a-Al<sub>2</sub>O<sub>3</sub> (7.2 OH/nm²), C atom (bonded to 3 H and C; 2.6 Å above the adsorbate-free surface's top heavy atom) of intact adsorbed Zr(NEtMe)4, adsorption density 0.45 nm⁻²
functional: r²SCAN+rVV10
remark: one small patch, and a learned potential made the glass; the surface is metastable, as it has a lower form; at best metastable, as a reacted form is lower; a bond of the surface opens
interatomic distance between bonded C and H atoms: 1.09 Å
C-C bond distance: 1.53 Å

monoclinic HfO<sub>2</sub> (#14), substitutional Nb impurity at the Hf site neighboring an O vacancy defect, charge -2, spin 1/2, on the O site with 4 Hf at a mean 2.20 Å, about C1 symmetry, nucleus: Hf with 6 O at 2.07 to 2.26 Å, 3.14 Å from the atom with the most spin
functional: DFT-HSE06
atomic spin population (Voronoi partitioning): 0.000 electrons
integrated s spin density inside the atomic PAW sphere: -0.001 electrons
p-orbital spin population in the atom's PAW sphere: -0.001 electrons
atomic d spin population ρ<sub>d</sub> (PAW sphere): -0.001 electrons

OH-terminated α-cristobalite SiO<sub>2</sub>(101) with 4.9 OH nm⁻² as single silanols, reaction Mg-O-H* + InMe3 → Mg-O-InMe2* + CH4 (next cycle's ligand exchange; following O-H* + MgCp2 → O-Mg(C5H5)* + CpH and then O-Mg(C5H5)* + H2O → O-Mg(OH)* + CpH; the grafted Mg is bonded to two O and one OH of the surface), simulation box cross-sectional area: 1.63 nm2
functional: transition-state theory on HSE06-D3(BJ)//r²SCAN+rVV10
remark: r2SCAN+rVV10 missed its lab check on barriers; the reference surface relaxed to a lower form; the starting fragment isn't quite the equation's
log10 of the first-order rate constant in s⁻¹ for barrier crossing from the adsorbed state at 100 °C: 9.0
log10 of the first-order rate constant in s⁻¹ for barrier crossing from the adsorbed state at 200 °C: 9.9
log10 of the first-order rate constant in s⁻¹ for barrier crossing from the adsorbed state at 300 °C: 10.4
log10 of the first-order rate constant in s⁻¹ for barrier crossing from the adsorbed state at 400 °C: 10.8

MoP (#187), interstitial O diffusion, fast-diffusion direction, little anisotropy, H<sub>2</sub>O/H<sub>2</sub> atmosphere at 1 bar per gas, dilute-limit model excluding compound formation
functional: r²SCAN + harmonic transition-state theory
remark: not checked against measurements
log₁₀[Φ/(atoms m⁻¹ s⁻¹)] at 100 °C: -45.3
log₁₀[Φ/(atoms m⁻¹ s⁻¹)] at 400 °C: -15.8
log₁₀[Φ/(atoms m⁻¹ s⁻¹)] at 800 °C: -2.0

m-ZrO<sub>2</sub>(001), clean surface, etch step CH3Cl(g) → CH3 (on 1 O) + Cl (on 2 Zr) (CH3Cl breaking its C-Cl bond), periodic surface cell, 1.07 nm² in area
functional: transition-state theory on r²SCAN+rVV10
remark: not checked against measurements; the surface is metastable, as it has a lower form
log10 of the reaction rate per free site (s⁻¹) from the gas at 1 Torr and 250 °C: -7.0
log10 of the reaction rate per free site (s⁻¹) from the gas at 1 Torr and 600 °C: -3.2
log10 of the first-order rate constant in s⁻¹ for reaction of the adsorbed reactant at 25 °C: -16.6
log10 of the first-order rate constant in s⁻¹ for reaction of the adsorbed reactant at 250 °C: -4.0
log10 of the first-order rate constant in s⁻¹ for reaction of the adsorbed reactant at 600 °C: 2.7

beta-Ga<sub>2</sub>O<sub>3</sub> (#12), substitutional Be impurity at the Ga site neighboring a substitutional In impurity at the Ga site, charge 0, spin 1/2, on the Ga site with 4 O at a mean 1.84 Å and the Ga site with 6 O at a mean 2.00 Å, about C1 symmetry, nucleus: O with 3 Ga at 1.85 to 1.94 Å, 2.77 Å from the atom with the most spin
functional: PBEsol on HSE06 geometries
Fermi contact hyperfine coupling a<sub>iso</sub> of ¹⁷O: -0.73 MHz
¹⁷O dipolar hyperfine coupling T (A∥ = a<sub>iso</sub> + 2T): -3.86 MHz
¹⁷O NQCC: 6.72 MHz
atomic spin population (Voronoi partitioning): 0.022 electrons

amorphous In-Ga-Zn oxide (In:Ga:Zn = 3:1:1), H atom (neighbours Zn at 1.75 Å (which has 3 O), In at 1.85 Å (3 O); nearest O at 2.27 and 2.63 Å) at an O vacancy with one H 2.2 Å away (charge 0; as H on metal; the missing O was bonded to 2 In and 1 Ga; the metals nearest to the vacant site are In at 1.7 Å, Ga at 1.9 Å, In at 2.9 Å, Zn at 3.2 Å and In at 3.4 Å)
functional: LAK on r²SCAN geometries
remark: a learned potential made the glass; it may ionize in a larger cell; this form is never the stable one in HSE06
local s spin magnetization inside the PAW sphere: 0.061 electrons

bare Ag(111), ordered monolayer of C6H6O (R-OH → RO* + ½ H2, R = phenyl), 3.47 molecules per nm², 1 per cell
functional: optB88-vdW on rev-vdW-DF2 geometries
remark: not checked against measurements; noisy by about 0.05 eV
substrate work function before coating: 4.82 eV

4H-SiC (P63mc), vanadium (V, which isn't a vacancy) on Si's site next to interstitial F, 4H polytype, charge -2, spin 1, on the hexagonal site of Si, about Cs symmetry, nucleus: Si with 4 C at 1.81 to 1.91 Å, 3.1 Å from the atom with the most spin, mean of 2 alike
functional: DFT-HSE06
remark: the isotropic part lacks core polarization
isotropic HFCC of ²⁹Si: -10.1 MHz
A<sub>dip</sub>(²⁹Si) (A∥ = A<sub>iso</sub> + 2A_dip): -0.70 MHz

amorphous oxide of In and Ga in the atomic ratio 1:5, O atom (bonded to 1 In and 3 Ga; 2.82 Å from the defect) at an O vacancy holding one H (charge +1; as H on metal; the missing O was bonded to 3 Ga; nearest metals Ga at 2.0 Å, Ga at 2.1 Å, Ga at 2.2 Å, In at 3.5 Å and In at 3.7 Å)
functional: HSE06 on r²SCAN geometries
remark: such values missed their lab check; a learned potential made the glass; the sign means little, as η is near 1
nuclear quadrupole coupling constant C_Q of ¹⁷O: -2.63 MHz

c-BN, B vacancy defect neighboring H at an interstitial site, charge 0, spin 1, about C3v symmetry, nucleus: N with 4 B at 1.56 to 1.58 Å, 2.46 Å from the atom with the most spin, mean of 6 alike
functional: DFT-HSE06
¹⁴N HFC principal value A<sub>ii</sub> (lowest in magnitude): 1.77 MHz
intermediate-magnitude principal value of the ¹⁴N hyperfine tensor: 1.79 MHz
¹⁴N hyperfine A-tensor eigenvalue with the largest absolute value: 5.48 MHz
core spin-polarisation contribution to the ¹⁴N Fermi contact term: -1.12 MHz

CaSi<sub>2</sub> (#166), defect formed when C substituted on the Ca site rearranges
functional: RPBE
remark: not checked against measurements; a host atom left its site as it relaxed
E<sub>f</sub> − E<sub>f</sub>,min for C sites, Ca-rich limit bounded by zero native defect formation energy: 3.62 eV
E<sub>f</sub> − E<sub>f</sub>,min for C sites, Si-rich limit bounded by zero native defect formation energy: 0.24 eV
relative formation energy of C (most stable site = 0) at chemical potentials midway between the two limits: 1.93 eV

monolayer CuInP<sub>2</sub>Se<sub>6</sub> in the CuInP<sub>2</sub>S<sub>6</sub> structure, coherent single-domain switching under +1% biaxial strain, lattice vectors fixed
functional: DFT (LDA)
remark: not checked against measurements
switching energy barrier: 72.83 meV per 10-atom cell

wurtzite AlN (P63mc), Mg on Al's site next to a vacancy of Al, charge 0, spin 1, about Cs symmetry, nucleus: N with 3 Al at 1.88 to 1.90 Å, 3.56 Å from the atom with the most spin, mean of 2 alike
functional: DFT-HSE06
remark: the ground state is unsure; may be spin-contaminated
¹⁴N HFC principal value A<sub>ii</sub> (lowest in magnitude): -5.82 MHz
intermediate-magnitude principal value of the ¹⁴N hyperfine tensor: -6.10 MHz
¹⁴N hyperfine A-tensor eigenvalue with the largest absolute value: 50.6 MHz
core spin-polarisation contribution to the ¹⁴N Fermi contact term: -18.7 MHz

non-crystalline As<sub>2</sub>Se<sub>3</sub>, reaction Se-Se + HF → Se-F + H-Se of one molecule with one Se-Se bond, at one 2.33 Å bond picked as typical, with the attacked Se bonded to 1 Se and 1 As, and the leaving Se to 1 Se and 1 As at an angle of 103° to the bond, with the molecule beside it, before it reacts
functional: r²SCAN+rVV10
remark: a learned potential made the glass
Se(attacked)–Se(leaving) distance: 2.33 Å
distance from the molecule-derived F to the attacked Se site: 3.48 Å
F–H distance (F from the molecule, H the transferred atom): 0.97 Å
distance between the leaving Se and the transferred H: 3.28 Å

bare Ir(111), ordered monolayer of the carboxylic acid C7H6O2 (R-COOH → RCOO* + ½ H2, R = phenyl), 4.49 molecules per nm², 2 per cell
functional: BEEF-vdW on rev-vdW-DF2 geometries
remark: this kind of calculation missed its lab check; such changes were mostly too negative
ΔΦ: -2.18 eV